Compound; Symmetry; Method; Volume [A^3/atom]
iridium monoboride; No. 216; HSE06+D3; 12.4
InSn4Sb5; No. 160; r²SCAN+rVV10; 29.0
GeSb2PTeI3; No. 160; rev-vdW-DF2; 32.2
KNa2CaFe2(PO4)3; No. 15; r²SCAN+U; 12.6